Computed values

With r²SCAN, we obtain for the (101) surface of Sc2BiO4Br (P4/mmm) (10.8 Å film) an ionisation energy of 5.74 eV. With r²SCAN, we obtain for a thin (010)-oriented layer of ordered Sc<sub>0.5</sub>In<sub>0.5</sub>N (approx. thickness: 8 Å, orientation: {110} (parent cubic basis), substitution: Y for outermost Sc) an ionisation energy of 3.64 eV. With rev-vdW-DF2, we obtain for the (11-20) facet of ordered In<sub>0.5</sub>Al<sub>0.5</sub>P<sub>0.5</sub>As<sub>0.5</sub> (P3m1) (thickness t = 4.1 Å) an ionisation energy of 5.70 eV. With PBEsol, we obtain for the (11-20) facet of 2H-AlN (thickness t = 9.4 Å) an ionisation energy of 5.89 eV. In the lab, AlN (P63mc) shows an ionisation energy of 9.5 eV (air-exposed epitaxial film, unchanged after sputter and anneal, synchrotron ARUPS). Calculations on the (100) surface of KLaTiO4 (P4/nmm) (7.6 Å film) with PBEsol yield an ionisation energy of 4.62 eV. With r²SCAN+rVV10, we obtain for the (100) surface of TiGeO4 (Cmmm) (9.6 Å film) an ionisation energy of 7.81 eV. Calculations on the (11-20) facet of ordered Cd<sub>0.5</sub>Zn<sub>0.5</sub>Se<sub>0.5</sub>Te<sub>0.5</sub> (P3m1) (thickness t = 4.3 Å) with PBEsol yield an ionisation energy of 5.77 eV. Calculations on the (100) facet of Si<sub>2</sub>CGe (Pmn2<sub>1</sub>) (thickness t = 6.8 Å) with PBEsol yield an ionisation energy of 4.90 eV.